AsCdGaS [R3m] by HSE06+D3 => volume 23.1 Å³ per atom